| Compound | System | Functional | Remark | Result |
|---|---|---|---|---|
| diffusion of the pair of substitutional W and a vacancy on Ti sites in bulk C54 TiSi2 | - | RPBE | not checked against measurements | migration barrier 5.18 eV |
| clean silver (111) surface | ordered monolayer of the phosphonic acid C11H26NO3P (R-PO(OH)2 → RPO3H* + ½ H2, R = 11-aminoundecyl), grafting density 3.97 molecules/nm², 2 per simulation cell | optB88-vdW on rev-vdW-DF2 geometries | not checked against measurements; noisy by about 0.05 eV | work function of the uncoated surface 4.81 eV |
| gaseous WF5(thf) | name: pentafluoro(tetrahydrofuran)tungsten | ωB97M-V//ωB97X-D3(BJ) | not checked against measurements | adiabatic electron affinity 1.65 eV |
| amorphous InGaZnO4 with a surface OH density of 6.9 nm⁻² | band of the O-H stretch of OH bonded to Ga and In (one mode per cell) at the reacting site after the step O-HfCl3* + H2O → O-HfCl2(OH)* + HCl (earlier: HfCl4 binds at O-H and loses Cl as HCl), supercell cross-section 1.2 nm² | r2SCAN+rVV10 | one small patch, and a learned potential made the glass; other bonds also changed, which the equation doesn't show; the product may have lower forms | mean length of the stretching bonds 0.967 Å; Cartesian force constant between the bond's two atoms (along the bond) 48.1 eV/Å² |